Computed values

| Compound | Space group | Case | Theory | Remark | Result |
|---|---|---|---|---|---|
| MnMgF₆ | Fm-3m, No. 225 | moments aligned in the same direction | DFT (LDA) | - | largest spin moment on one atom 2.568 μB |
| Gd2CN2O2 | P-3m1 | - | r²SCAN0 | - | largest spin moment on one atom 6.811 μB |
| IrCuCsCl₆ | P312, No. 149 | - | DFT-PBEsol | - | largest spin moment on one atom 0.416 μB |
| NiCO₅ | P1, No. 1 | spin spiral, turn angle 90° | hybrid DFT (HSE06) | - | largest spin moment on one atom 1.616 μB |
| In₂MoNaF₆ | I4/mmm, No. 139 | - | DFT (r2SCAN) | - | largest spin moment on one atom 2.559 μB |
| NiF₃ | R-3, No. 148 | - | DFT (LDA) | - | largest spin moment on one atom 1.214 μB |
| PuRb₂O₂Cl₄ | C2/m, No. 12 | +1.6% equibiaxial strain in (001) | DFT (r2SCAN) | - | largest spin moment on one atom 1.621 μB; energy relative to the unstrained cell 1.059 meV/atom; mean in-plane stress, positive in tension 0.378 GPa |
| CmO2 | Fm-3m | -0.5% biaxial strain in the (111) plane | hybrid DFT (HSE06) | - | largest spin moment on one atom 6.041 μB |
| NpI₃ | P6₃/m, No. 176 | - | HISS | not the ground state | largest spin moment on one atom 3.920 μB |
| CuGd₂O₄ | I4/mmm, No. 139 | at 8 gigapascals | hybrid DFT (HSE06) | - | largest spin moment on one atom 6.838 μB |
| Cr₂VScO₆ | R3, No. 146 | - | BLYP | not the ground state | largest spin moment on one atom 2.435 μB |
| FeLiI₄ | P2/m, No. 10 | alternating spin-up and spin-down (001) planes | MS1 | doubtful: a label or description may not fit the structure that was computed | largest spin moment on one atom 3.784 μB |